Computed values

Calculations on a neutral Mg-on-Zn antisite (MgZn) in ordered Mg₀.₆Zn₀.₄O in C2/m, No. 12 (30-site supercell) with DFT (PBEsol) yield a mean outward NN displacement Δr around the defect of -0.024 Å and a displacement d_max of the most displaced host atom of 0.031 Å.
With MS2, we obtain for a BiNbTe₄(110) slab in Imma, No. 74 (5.7 Å thick layer) an ionization potential of 4.65 eV.
Calculations on a 2D form of Sc₃SbAs₂Se₃Te₆ with HSEsol (remark: doubtful: it includes the strain energy of another functional's geometry) yield a mixing energy relative to isostructural ScSbSeTe₂ and ScAsSeTe₂ sheets of -4.336 meV per atom.
With PBE+D3, we obtain for CaBe₂As₂ in C2/m, No. 12 an atomic volume of 17.3 A^3/atom.